Calculated properties

Within r²SCAN, NiCr in Pmma is found to have a lowest zone-center optical phonon frequency (negative if imaginary) of 121.5 cm^-1.

stannite Cu2CdGeSe4 in I-42m was studied in PBEsol, where its lowest zone-center optical phonon frequency (negative if imaginary) equals 44.16 cm^-1, its orientation-averaged phonon thermal conductivity at 300 K equals 4.458 W m-1 K-1, its in-plane (⊥ c) lattice thermal conductivity at 300 K equals 4.621 W m-1 K-1, its lattice thermal conductivity κL along c at 300 K equals 4.132 W m-1 K-1 and its mean phonon thermal conductivity κph at 300 K, excluding phonon-isotope scattering equals 4.518 W m-1 K-1.

Sr2In3Sn in Cm was studied in PET-OMAD-S (machine-learned potential), where its lowest zone-center optical phonon frequency (negative if imaginary) equals 43.46 cm^-1.

KBe4As3 in P4/mmm was studied in r²SCAN, where its lowest zone-center optical phonon frequency (negative if imaginary) equals 85.39 cm^-1, its orientation-averaged phonon thermal conductivity at 300 K equals 6.245 W m-1 K-1, its in-plane (⊥ c) lattice thermal conductivity at 300 K equals 8.590 W m-1 K-1, its lattice thermal conductivity κL along c at 300 K equals 1.554 W m-1 K-1 and its mean phonon thermal conductivity κph at 300 K, excluding phonon-isotope scattering equals 6.278 W m-1 K-1.